Simulation summary

Crystal, System, Method, Minimum Cl-Cu distance between adsorbate Cl and surface Cu [Å]
adsorbed MoCl5 on bare Cu(100), 0.99 intact molecules per nm², vdW-DF2, 2.39